Computed values

formula & space group & system & method & calculated E$_{gap}$ [eV] \\
\hline
orthorhombic Sr$_2$GeO$_4$ (010) & Fddd, orthorhombic & 10.4 Å film & HISS & 4.98 \\
SiSO & I212121 & - & HSE06 & 4.83 \\
orthorhombic PbCa$_3$H$_2$ (110) & Cmcm, orthorhombic & 20.8 Å film & HSE06 & 0.44 \\
In$_4$P$_3$As & - & slab model of the (11$\bar{2}$0) surface, about 10 Å thick ({110} on the underlying cubic axes), with N for the outermost As & PBEsol & 0.76 \\
orthorhombic Zn$_3$Au$_2$ (100) & Fdd2, orthorhombic & 9.2 Å film & mBEEF & 0.00 \\
Ir4Al3Sn3 & P2/m & - & HISS & 0.00 \\
tetragonal Au$_2$YMg & P4/mmm, tetragonal & - & LDA & 0.00 \\
Ag$_4$NiSc$_5$ & - & slab model of the (110) surface, about 9 Å thick (on the ordered crystal's own axes), with Cu for the outermost Ag & HSE06 & 0.00 \\
Pd3Te2 & - & (010) film, about 11 Å thick & HSE06 & 0.00 \\
RhGeTe & Pbca & (001) surface, 11.5 Å film & PBEsol & 0.31 \\
PtCuGa4 & P4/mmm & - & r²SCAN & 0.00 \\
Ti5Nb & P2/m & - & HSE06 & 0.00 \\